DFT results

| Formula | System | Theory | Remark | Molecular desorption activation energy from the local Arrhenius slope at 400 °C [eV] | log10 of the desorption prefactor of the molecularly adsorbed species in s⁻¹ at 400 °C | log10[k_des,mol (s⁻¹)] at 250 °C | log10[k_des,mol (s⁻¹)] at 400 °C | log10[k_des,mol (s⁻¹)] at 550 °C |
|---|---|---|---|---|---|---|---|---|
| amorphous Al2O3 film surface with an areal OH density of 7.2/nm² | MoO2Cl2 adsorbed on a full inhibitor layer of 1-octanethiol (bound by OctSH + OH* → C8H17S* + H2O; 4.5 per nm²), less one molecule per cell,, lateral cell area: 1.11 nm² | transition-state theory on r2SCAN+rVV10 | not checked against measurements; one patch of a glass that a learned potential made; the slab has a lower form; with estimated vibrations | 0.83 | 17.3 | 9.3 | 11.1 | 12.2 |